Computed values

Crystal; System; Functional; Remark; Quadrupole coupling C_Q of ¹¹⁵In [MHz]; Field-gradient asymmetry η
a-InGaZnO4 obtained at a quenching rate of 3 K ps⁻¹; "In atom (bonded to 6 O; 3.81 Å from the defect) at an O vacancy holding two H (charge 0; as two H on metals; the missing O was bonded to 1 In, 1 Ga and 2 Zn; nearest metals Ga at 1.9 Å, Zn at 2.2 Å, In at 2.4 Å, Zn at 2.5 Å and Ga at 3.5 Å)"; r2SCAN; "such values missed their lab check, which had only other elements; a learned potential made the glass"; -145; 0.35